Calculated properties

When a Si atom (in C8H20N2Si; bonded to 2 N, and to 2 Ru of the surface) of reacted SiH2(NEt2)2 (split into C8H20N2Si (on Ru) and 2 × H (on Ru)) on clean Ru(0001) (at a coverage of 0.63/nm²) is calculated with PBEsol ΔSCF on r2SCAN+rVV10 geometries (remark: not checked against measurements; other products may be lower), the core-level Si 2p3/2 binding-energy shift (relative to Si bonded to 2 H and 2 N in gaseous SiH2(NEt2)2, after adding the adsorbate-free surface's work function) is -0.60 eV.
We ran RPBE ΔSCF on r2SCAN+rVV10 geometries on a Si atom (bonded to 2 F, and to 2 Ru of the surface) of intact adsorbed SiF2 on clean RuAl(110) (at a coverage of 1.00/nm²) (remark: not checked against measurements) and found that its core-level Si 2p3/2 binding-energy shift (relative to Si bonded to 2 F in gaseous SiF2, after adding the adsorbate-free surface's work function) is -5.14 eV.
We ran HSE06 ΔSCF on r2SCAN+rVV10 geometries on a Si atom (bonded to 2 H and 2 Cl, and to O of the surface) of intact adsorbed SiH2Cl2 on a-Al₂O₃ (7.2 OH/nm²) (at a coverage of 0.90/nm²) (remark: not checked against measurements; one small patch, and a learned potential made the glass; the surface is metastable, as it has a lower form; a bond of the surface opens) and found that its core-level Si 2p3/2 binding-energy shift (relative to Si bonded to 2 H and 2 Cl in gaseous SiH2Cl2) is -1.45 eV.
When a Si atom (in Br3Si; bonded to 3 Br, and to Si of the surface) of reacted SiBr4 (split into Br3Si (on Si) and Br (on Si)) on unpassivated silicon (100) in the p(2×2) tilted-dimer structure (at a coverage of 0.85/nm²) is calculated with r2SCAN ΔSCF on r2SCAN+rVV10 geometries (remark: not checked against measurements; other products may be lower), the core-level Si 2p3/2 binding-energy shift (relative to Si bonded to 4 Br in gaseous SiBr4) is -2.57 eV, the initial-state part of the Si 2p3/2 shift (relative to Si bonded to 4 Br in gaseous SiBr4) is -0.69 eV and the final-state (screening) part of the Si 2p3/2 shift (relative to Si bonded to 4 Br in gaseous SiBr4) is -1.88 eV.
We ran RPBE ΔSCF on r2SCAN+rVV10 geometries on a Si atom (in H7NSi3; bonded to 2 H and N, and to Ti of the surface) of reacted trisilylamine (split into H8NSi3 (on Si and Ti) and H (on Si and Ti)) on bare C54-phase TiSi₂(001) (at a coverage of 0.64/nm²) (remark: not checked against measurements; the thin slab distorts; the surface is metastable, as it has a lower form; other products may be lower) and found that its core-level Si 2p3/2 binding-energy shift (relative to Si bonded to 3 H and N in gaseous SiH3(NSi2H6), after adding the adsorbate-free surface's work function) is -3.49 eV.
When a Si atom (in C3H9Si; bonded to 3 C, and to O of the surface) of the adsorbed product of the step SiMe3(NMe2) → SiMe3* + NMe2* on bare monoclinic-phase HfO₂ (-111) substrate (at a coverage of 0.76/nm²) is calculated with PBEsol ΔSCF on r2SCAN+rVV10 geometries (remark: not checked against measurements; the product may have lower forms), the core-level Si 2p3/2 binding-energy shift (relative to Si bonded to N and 3 C in gaseous SiMe3(NMe2)) is 0.15 eV.
We ran r2SCAN ΔSCF on r2SCAN+rVV10 geometries on a Si atom (in SiH3; bonded to 3 H, and to O of the surface) of reacted Si2H6 (split into SiH3 (on O) and SiH3 (on Zr)) on bare monoclinic-phase ZrO₂ (-111) substrate (at a coverage of 0.75/nm²) (remark: not checked against measurements; other products may be lower) and found that its core-level Si 2p3/2 binding-energy shift (relative to Si bonded to 3 H and Si in gaseous Si2H6) is -0.39 eV, its initial-state part of the Si 2p3/2 shift (relative to Si bonded to 3 H and Si in gaseous Si2H6) is 0.61 eV and its final-state (screening) part of the Si 2p3/2 shift (relative to Si bonded to 3 H and Si in gaseous Si2H6) is -1.00 eV.
We ran PBEsol ΔSCF on r2SCAN+rVV10 geometries on a Si atom (in C3H9Si; bonded to 3 C, and to O of the surface) of reacted SiMe3Cl (split into C3H9Si (on O) and Cl (on Zn)) on bare amorphous InGaZnO4 (coverage 0.86 per nm²) (remark: not checked against measurements; one small patch, and a learned potential made the glass; other products may be lower) and found that its core-level Si 2p3/2 binding-energy shift (relative to Si bonded to 3 C and Cl in gaseous SiMe3Cl) is -0.07 eV.